DFT results

Task: estimate the r²SCAN+U result for AgNiP₄O₁₂ in C2/c, monoclinic.
Answer: mean Bader atomic volume of silver 15.3 Å^3, mean Bader atomic volume of nickel 8.7 Å^3, mean Bader atomic volume of phosphorus 2.9 Å^3 and mean Bader atomic volume of oxygen 15.4 Å^3

Q: What does r²SCAN give for ZrZn3 in P63/mmc?
A: The mean Bader atomic volume of zirconium is 15.1 Å^3 and the mean Bader atomic volume of zinc is 16.3 Å^3.

Task: estimate the r²SCAN result for orthorhombic ZnTa₂O₆.
Answer: mean Bader atomic volume of zinc 9.0 Å^3, mean Bader atomic volume of tantalum 9.0 Å^3 and mean Bader atomic volume of oxygen 12.5 Å^3

Task: estimate the r²SCAN result for Zr₇O₈N₄ in P1̄, triclinic.
Answer: mean Bader atomic volume of zirconium 10.5 Å^3, mean Bader atomic volume of oxygen 12.9 Å^3 and mean Bader atomic volume of nitrogen 14.4 Å^3

Task: estimate the r²SCAN result for Ruddlesden–Popper Ba₃Zr₂O₇.
Answer: mean Bader atomic volume of barium 23.7 Å^3, mean Bader atomic volume of zirconium 9.8 Å^3 and mean Bader atomic volume of oxygen 14.6 Å^3

Task: estimate the r²SCAN+rVV10 result for CsLaCdBr₆ in P3̄1c, trigonal.
Answer: mean Bader atomic volume of cesium 40.5 Å^3, mean Bader atomic volume of lanthanum 21.9 Å^3, mean Bader atomic volume of cadmium 17.1 Å^3 and mean Bader atomic volume of bromine 42.7 Å^3

Q: What does r²SCAN give for V₂CrFe in P4/mmm, tetragonal?
A: The mean Bader atomic volume of vanadium is 11.0 Å^3, the mean Bader atomic volume of chromium is 13.5 Å^3 and the mean Bader atomic volume of iron is 15.1 Å^3.

Task: estimate the r²SCAN result for Ca₂ZrTiAs₄ in P2/m, monoclinic.
Answer: mean Bader atomic volume of calcium 13.6 Å^3, mean Bader atomic volume of zirconium 14.3 Å^3, mean Bader atomic volume of titanium 10.9 Å^3 and mean Bader atomic volume of arsenic 31.3 Å^3